Simulation summary

Q: What does MACE-MPA-0 (machine-learned potential) give for tetragonal Ga2SnBi2(101) surface [I4/mmm] (3.7 Å film)?
A: The E_surf is 0.37 J/m².

Task: estimate the LDA result for Ga substituting for Si in Fe2Al3Si [Fd-3m] (1 in 4).
Answer: DOS near E_F (about ±0.4 eV) 0.603 states/eV per atom

Task: estimate the PBEsol result for antimony at the iron position in tetragonal FeIn2O4 [I4_1/amd] (1 in 4).
Answer: DOS near E_F (about ±0.4 eV) 0.407 states/eV per atom, spin polarization around the Fermi energy -84.63 %, M_tot per cell 11.77 μB and maximum spin magnetic moment on a single atom 3.383 μB

Task: estimate the MN15-L result for orthorhombic MgZnGa2Al2O8 [Imm2].
Answer: computed E_g 4.25 eV